Calculated properties

γ-titanium aluminide [P4/mmm] was studied in r²SCAN, where its resistivity times mean free path, ρλ (in the basal plane) equals 8.497 10⁻¹⁶ Ω m² and its resistivity times mean free path, ρλ (along c) equals 10.70 10⁻¹⁶ Ω m². TaWSi [P3m1] was studied in PBEsol, where its resistivity times mean free path, ρλ (in the basal plane) equals 11.97 10⁻¹⁶ Ω m² and its resistivity times mean free path, ρλ (along c) equals 8.910 10⁻¹⁶ Ω m². TiWRuIr [P4mm] was studied in r²SCAN, where its resistivity times mean free path, ρλ (in the basal plane) equals 7.484 10⁻¹⁶ Ω m² and its resistivity times mean free path, ρλ (along c) equals 28.99 10⁻¹⁶ Ω m². Within PBEsol, fcc aluminum (+2% strain along the [001] axis, no transverse cell relaxation) is found to have a resistivity times mean free path, ρλ (in the basal plane) of 5.122 10⁻¹⁶ Ω m², a resistivity times mean free path, ρλ (along c) of 4.914 10⁻¹⁶ Ω m², an energy relative to the unstrained cell of 2.371 meV/atom and a uniaxial stress, positive in tension of 2.216 GPa. Within PBEsol, hcp Zn [P63/mmc] (at 15 GPa) is found to have a resistivity times mean free path, ρλ (in the basal plane) of 11.08 10⁻¹⁶ Ω m² and a resistivity times mean free path, ρλ (along c) of 6.287 10⁻¹⁶ Ω m². AlB2-type magnesium diboride [P6/mmm] (at 20 gigapascals) was studied in r²SCAN, where its resistivity times mean free path, ρλ (in the basal plane) equals 8.050 10⁻¹⁶ Ω m² and its resistivity times mean free path, ρλ (along c) equals 9.421 10⁻¹⁶ Ω m². Within PBEsol, hcp silver (at 3 gigapascals) is found to have a resistivity times mean free path, ρλ (in the basal plane) of 7.787 10⁻¹⁶ Ω m² and a resistivity times mean free path, ρλ (along c) of 8.625 10⁻¹⁶ Ω m². CsCl-type MgAu (uniaxial strain ε = -2.4% along [001]) was studied in PBEsol, where its resistivity times mean free path, ρλ (in the basal plane) equals 8.666 10⁻¹⁶ Ω m², its resistivity times mean free path, ρλ (along c) equals 8.624 10⁻¹⁶ Ω m², its energy relative to the unstrained cell equals -0.419 meV/atom and its uniaxial stress, positive in tension equals -0.653 GPa. Within PBEsol, hexagonal close-packed titanium is found to have a resistivity times mean free path, ρλ (in the basal plane) of 12.41 10⁻¹⁶ Ω m² and a resistivity times mean free path, ρλ (along c) of 9.714 10⁻¹⁶ Ω m². Within PBEsol, SiRuGe [P4/nmm] is found to have a resistivity times mean free path, ρλ (in the basal plane) of 26.14 10⁻¹⁶ Ω m², a resistivity times mean free path, ρλ (along c) of 20.85 10⁻¹⁶ Ω m², a Poisson's ratio (Hill average) of 0.283, a longitudinal speed of sound in a polycrystal of 6.095 km/s, a transverse speed of sound in a polycrystal of 3.351 km/s and an elastic Debye temperature of 451.0 K. Within PBEsol, fluorite-type PtSn$_2$ [Fm-3m] (uniaxial strain ε = -3% along [111]) is found to have a resistivity times mean free path, ρλ (in the basal plane) of 13.17 10⁻¹⁶ Ω m², a resistivity times mean free path, ρλ (along c) of 14.61 10⁻¹⁶ Ω m², an energy relative to the unstrained cell of 6.124 meV/atom and a uniaxial stress, positive in tension of -2.826 GPa. NbRuRhAl [P4mm] was studied in r²SCAN, where its resistivity times mean free path, ρλ (in the basal plane) equals 10.31 10⁻¹⁶ Ω m² and its resistivity times mean free path, ρλ (along c) equals 12.09 10⁻¹⁶ Ω m².